First-principles data

Formula, Symmetry, Theory, Calculated Eg [eV]
BeCdSSe, "R3m, no. 160", HSE06, 2.01